DFT results

With r2SCANh, we obtain for AsMgPZn2 (space group P3m1) a net spin moment of 0.00 μB per atom. With HSE, we obtain for KPaO3 (space group Pm-3m) a theoretical E_g (direct) of 5.37 eV.